Computed values

Compound  Symmetry  System  Functional  Remark  Substitution energy [eV]
SiSe2  P21/c  W substituting for Si (site 2 of 2), 1 in 8  HSE06+D3(BJ)  doubtful: this method may have relaxed the cell to another structure than the given one  2.55
As1 Br2 Ca3 Cl1  No. 123  point defect Sb_{As}, substitution level 1/4  DFT (r2SCAN)  -  0.80
Al3B2P4As  Cm  In substituting for Al (next to 1 As and 3 P), 1 in 21  TM  doubtful: it includes the strain energy of another functional's geometry  0.99
cadmium tin telluride CdSn3Te4  No. 123  point defect Cu_{Sn} (site 1 of 2), substitution level 1/12  BEEF-vdW  doubtful: it includes the strain energy of another functional's geometry  0.77